DFT (r2SCAN) predicts that CoSb2-type IrN₂ (-1.5% biaxial strain parallel to (100)) has an average electron effective mass of 1.67 mₑ.

rVV10 predicts that C₃₄H₂₀F₄O₂ (P1̄, no. 2) (under 3 GPa pressure) (remark: doubtful) has an average electron effective mass of 1.83 mₑ.

DFT (PBEsol) predicts that Hf₂N₂O (C2/m, no. 12) (-1% biaxial strain parallel to (001)) has an average electron effective mass of 1.35 mₑ.

DFT (r2SCAN) predicts that Hf₄IrRh₃As₄ (hafnium iridium rhodium arsenide) (P4̄3m, no. 215) has an average electron effective mass of 0.14 mₑ.

GLLB-SC gives ScBiO₄ (scandium bismuth oxide) (Cmmm, no. 65) (under 4 GPa pressure) an average electron effective mass of 0.34 mₑ.

DFT (LDA) gives Rb₃Nb₂S₁₁ (rubidium niobium sulfide) (C2/c, no. 15) (lattice fixed to that of K₃Nb₂S₁₁) (remark: doubtful: the differences between the cells may be largely numerical noise or rounding) an average electron effective mass of 4.37 mₑ.

DFT (PBEsol) gives BeCuGaSe3 (Cc) (+1% biaxial strain in the (001) plane, other dimensions held) an average electron effective mass of 0.11 mₑ.

PBEsol+D3 gives SrZnSi₂O₆ (R3̄, no. 148) (lattice fixed to that of SrZnC₂O₆) an average electron effective mass of 0.40 mₑ.

r2SCAN+D3(BJ) gives C6H6 (Pbca) an average electron effective mass of 1.68 mₑ.

vdW-DF-C09 predicts that PbInAlF6 (P312) has an average electron effective mass of 1.57 mₑ.

mBJ predicts that BaSrZr₂O₆ (barium strontium zirconium oxide) (Amm2, no. 38) (+2% biaxial strain parallel to (100)) (remark: doubtful: the result may have an error that comes from the set-up or the analysis) has an average electron effective mass of 0.67 mₑ.

DFT (r2SCAN) predicts that CsF (cesium fluoride) (Fm3̄m, no. 225) (lattice fixed to that of TlF) has an average electron effective mass of 0.51 mₑ.

DFT (PBEsol) gives thortveitite (Sc2Si2O7) (C2/m) an average electron effective mass of 1.91 mₑ.

mTASK gives C₆H₄ClNO (P2₁, no. 4) (-1% biaxial strain parallel to (100)) (remark: doubtful) an average electron effective mass of 4.53 mₑ.

TPSS predicts that Li₁₄P₂N₆O₃ (P3̄, no. 147) (-2.4% biaxial strain parallel to (0001)) (remark: doubtful) has an average electron effective mass of 0.68 mₑ.

optB88-vdW gives WO₃ (tungsten oxide) (P4̄2₁m, no. 113) (-0.8% uniaxial deformation along [001]) (remark: doubtful) an average electron effective mass of 0.36 mₑ. Measurements on unstrained WO3 (P21/c) find an electron mass of 0.9 m_e (298 K, approximate value).